Crystal & Symmetry & Method & Average nearest-neighbor distance around Ga (CN = 4) [Å] \\
\hline
ordered In$_{0.5}$Ga$_{0.5}$P$_{0.75}$As$_{0.25}$ & Cm & r2SCAN meta-GGA & 2.399 \\